compound	space group	case	theory	E$_{rel}$ (reference: P1 ordering, 71% unlike pairs) [meV atom⁻¹]
triclinic GaAlSTeSe	P1	P1 order with 43% unlike pairs	HSE06	4.757